According to DFT (PBEsol), orthorhombic YMnB2 (yttrium manganese boride) (space group Pnma, #62) has a density of 6.09 g cm⁻³, an E_hull (compound itself excluded from the hull) of 58 meV atom⁻¹ and a DOS(E_F) of 0.19 per eV per atom.